Q: What does r2SCAN meta-GGA give for trigonal Tl$_2$CaS$_2$ (space group P-3m1)?
A: The electronic part of the relative permittivity (ε$_{el}$) is 6.33, the lowest optical phonon frequency at Γ is 36 cm⁻¹, the frequency of the highest optical mode at the Γ point (LO–TO splitting included) is 314 cm⁻¹ and the mean polar phonon frequency is 126 cm⁻¹.

Task: estimate the phonons alone in PBEsol, at 300 K result for hexagonal LiNi$_4$Sn$_5$ (space group P-6m2).
Answer: electron MFP at 300 K 11.2 nm

Task: estimate the DFT (PBE) result for trigonal Li$_2$CaC$_6$P (space group P3m1) (wavelength: 633, thickness: 10).
Answer: lowest plasma energy E$_p$ over electric-field directions 0.35 eV, reflectivity at 633 nm 14 %, −ε$_1$/ε$_2$ at 633 nm 0.00, L* 47, color coordinate a* 1 and b* -12

Q: What does PBE0 give for Na2LiAlF6 (space group P21/c)?
A: The magnetization M is 0.00 μ_B/atom.

Task: estimate the r2SCAN meta-GGA result for monoclinic Ga$_3$BO$_6$ (space group Cm) (remark: or more).
Answer: m$_h$* along the heaviest direction 50 mₑ

Q: What does r2SCAN meta-GGA give for RbBr2F (space group Pmc21)?
A: The magnetization M is 0.00 μ_B/atom.

Q: What does r2SCAN meta-GGA give for hexagonal IrBe$_3$ (space group P6$_3$/mmc)?
A: The enthalpy of formation is -0.45 eV/atom.

Experiment gives GeI2 (P-3m1) a formation enthalpy of -88.002 kJ/mol (298 K).
Task: estimate the r²SCAN+rVV10 result for 1T-GeI$_2$.
Answer: enthalpy of formation -0.31 eV/atom

Task: estimate the r²SCAN+rVV10 result for trigonal CsRb$_2$H$_2$(BH$_4$) (space group P3m1).
Answer: magnetization M 0.00 μ_B/atom

Q: What does r²SCAN+U give for rhombohedral La$_2$ZnCoO$_6$ (space group R-3)?
A: The calculated direct gap E$_g$^dir is 1.61 eV.

Q: What does Boltzmann equation in PET-OMat (on a structure that the potential relaxed and DFT didn't) give for tetragonal Ce$_2$SbON (space group I-4m2) (temperature: 300)?
A: The average κ$_L$ at 300 K (MLIP, BTE) is 5.40 W/(m·K), the lattice thermal conductivity along the most conductive direction at 300 K from the Boltzmann transport equation with a machine-learned potential is 7.20 W/(m·K), the min. principal κ$_L$ (300 K, BTE, MLIP) is 1.80 W/(m·K), the anisotropy factor κ$_{lat}$(max)/κ$_{lat}$(min) at T = 300 K from the BTE with MLIP force constants is 4.01, the average isotopically pure lattice thermal conductivity at 300 K (BTE, machine-learning potential) is 5.40 W/(m·K) and the average phonon linewidth-to-frequency ratio at 300 K from the Boltzmann transport equation with a machine-learned interatomic potential is 1.7 %.

Q: What does r2SCAN meta-GGA give for RbCu4HgP2 (space group I4/mmm)?
A: The crystallographic density D$_x$ is 5.11 g/cc, the formation energy with respect to competing phases is 233 meV per atom, the E$_{coh}$ is 2.94 eV/atom and the density of states at the Fermi level is 0.42 per eV per atom.